Computed values

Task: estimate the r²SCAN+rVV10 result for monoclinic Y6Te3Se2S [C2/m].
Answer: mean Bader basin volume (Y) 16.6 Å³, mean Bader basin volume (Te) 39.5 Å³, mean Bader basin volume (Se) 31.5 Å³ and mean Bader basin volume (S) 28.3 Å³

Task: estimate the r2SCAN meta-GGA result for orthorhombic Ca2Co3Ir2B4 [Fmmm].
Answer: mean Bader basin volume (Ca) 11.9 Å³, mean Bader basin volume (Co) 12.1 Å³, mean Bader basin volume (Ir) 17.9 Å³ and mean Bader basin volume (B) 9.4 Å³

Task: estimate the r2SCAN meta-GGA result for tetragonal Ag4TiS5 [I4].
Answer: mean Bader basin volume (Ag) 18.5 Å³, mean Bader basin volume (Ti) 9.6 Å³ and mean Bader basin volume (S) 23.0 Å³

Task: estimate the r2SCAN meta-GGA result for monoclinic Sc4Pd2Cu3 [C2/m].
Answer: mean Bader basin volume (Sc) 11.3 Å³, mean Bader basin volume (Pd) 24.8 Å³ and mean Bader basin volume (Cu) 18.8 Å³

Q: What does r2SCAN meta-GGA give for orthorhombic SrCoN3 [Cmcm]?
A: The mean Bader basin volume (Sr) is 17.4 Å³, the mean Bader basin volume (Co) is 10.6 Å³ and the mean Bader basin volume (N) is 13.2 Å³.

Q: What does r2SCAN meta-GGA give for orthorhombic Mg4PdGa3 [Pmm2]?
A: The mean Bader basin volume (Mg) is 6.8 Å³, the mean Bader basin volume (Pd) is 31.1 Å³ and the mean Bader basin volume (Ga) is 29.1 Å³.

Q: What does r2SCAN meta-GGA give for monoclinic ordered ScRhGa1.5Al0.5 [Cm]?
A: The mean Bader basin volume (Sc) is 11.4 Å³, the mean Bader basin volume (Rh) is 23.9 Å³, the mean Bader basin volume (Ga) is 17.4 Å³ and the mean Bader basin volume (Al) is 10.0 Å³.

Q: What does r²SCAN+rVV10 give for FrReBr6 [C2/c]?
A: The mean Bader basin volume (Fr) is 39.4 Å³, the mean Bader basin volume (Re) is 14.3 Å³ and the mean Bader basin volume (Br) is 33.5 Å³.

Q: What does r2SCAN meta-GGA give for orthorhombic Mg4AuSn2 [Cmmm]?
A: The mean Bader basin volume (Mg) is 7.4 Å³, the mean Bader basin volume (Au) is 42.6 Å³ and the mean Bader basin volume (Sn) is 42.8 Å³.

Task: estimate the r²SCAN+rVV10 result for orthorhombic C10H4AgN2S8 [Pnnm].
Answer: mean Bader basin volume (Ag) 21.6 Å³, mean Bader basin volume (C) 10.4 Å³, mean Bader basin volume (N) 20.2 Å³, mean Bader basin volume (H) 5.1 Å³ and mean Bader basin volume (S) 22.1 Å³

Q: What does r2SCAN meta-GGA give for orthorhombic LaPd2In4 [Pnma]?
A: The mean Bader basin volume (La) is 22.9 Å³, the mean Bader basin volume (Pd) is 22.5 Å³ and the mean Bader basin volume (In) is 21.9 Å³.

Q: What does r2SCAN meta-GGA give for tetragonal Na2Sc2Bi2O [I4/mmm]?
A: The mean Bader basin volume (Na) is 10.3 Å³, the mean Bader basin volume (Sc) is 11.5 Å³, the mean Bader basin volume (Bi) is 52.2 Å³ and the mean Bader basin volume (O) is 15.5 Å³.

Task: estimate the r2SCAN meta-GGA result for hexagonal V3Ni12Al [P-6m2].
Answer: mean Bader basin volume (V) 9.1 Å³, mean Bader basin volume (Ni) 11.8 Å³ and mean Bader basin volume (Al) 5.0 Å³

Task: estimate the r2SCAN meta-GGA result for triclinic Li4ZrNbTe2O12 [P1].
Answer: mean Bader basin volume (Li) 3.1 Å³, mean Bader basin volume (Zr) 10.0 Å³, mean Bader basin volume (Nb) 9.3 Å³, mean Bader basin volume (Te) 9.4 Å³ and mean Bader basin volume (O) 13.7 Å³

Q: What does r²SCAN+rVV10 give for cubic CoHf6Br15 [Im-3m]?
A: The mean Bader basin volume (Co) is 21.7 Å³, the mean Bader basin volume (Hf) is 13.5 Å³ and the mean Bader basin volume (Br) is 32.7 Å³.

Q: What does r²SCAN+rVV10 give for tetragonal La2ZnSnBi3 [P-4m2]?
A: The mean Bader basin volume (La) is 24.0 Å³, the mean Bader basin volume (Zn) is 18.2 Å³, the mean Bader basin volume (Sn) is 31.6 Å³ and the mean Bader basin volume (Bi) is 37.0 Å³.

Task: estimate the r²SCAN+U result for hexagonal Ba3CaFe2O9 [P6_3/mmc].
Answer: mean Bader basin volume (Ba) 22.5 Å³, mean Bader basin volume (Ca) 10.5 Å³, mean Bader basin volume (Fe) 6.2 Å³ and mean Bader basin volume (O) 12.9 Å³

Task: estimate the r2SCAN meta-GGA result for orthorhombic Gd3Pt [Pnma].
Answer: mean Bader basin volume (Gd) 26.6 Å³ and mean Bader basin volume (Pt) 35.7 Å³

Q: What does r2SCAN meta-GGA give for monoclinic Ca2Fe2Si2N [C2/m]?
A: The mean Bader basin volume (Ca) is 12.9 Å³, the mean Bader basin volume (Fe) is 14.0 Å³, the mean Bader basin volume (Si) is 22.3 Å³ and the mean Bader basin volume (N) is 14.1 Å³.

Q: What does r²SCAN+rVV10 give for Zr4SnTe5 [C2/m]?
A: The mean Bader basin volume (Zr) is 15.7 Å³, the mean Bader basin volume (Sn) is 32.0 Å³ and the mean Bader basin volume (Te) is 38.5 Å³.

Task: estimate the r2SCAN meta-GGA result for orthorhombic Sc4ZrIn [Pmmm].
Answer: mean Bader basin volume (Sc) 16.3 Å³, mean Bader basin volume (Zr) 39.5 Å³ and mean Bader basin volume (In) 37.0 Å³

Q: What does r2SCAN meta-GGA give for hexagonal Hf3PdAl3Si2 [P-62m]?
A: The mean Bader basin volume (Hf) is 14.9 Å³, the mean Bader basin volume (Pd) is 27.8 Å³, the mean Bader basin volume (Al) is 8.6 Å³ and the mean Bader basin volume (Si) is 25.1 Å³.

Q: What does r²SCAN+rVV10 give for monoclinic Li2Cu2HfTe4 [C2/m]?
A: The mean Bader basin volume (Li) is 4.2 Å³, the mean Bader basin volume (Cu) is 14.6 Å³, the mean Bader basin volume (Hf) is 14.8 Å³ and the mean Bader basin volume (Te) is 39.7 Å³.

Q: What does r2SCAN meta-GGA give for trigonal Ni3AlSi2 [P-3m1]?
A: The mean Bader basin volume (Ni) is 12.6 Å³, the mean Bader basin volume (Al) is 4.5 Å³ and the mean Bader basin volume (Si) is 12.1 Å³.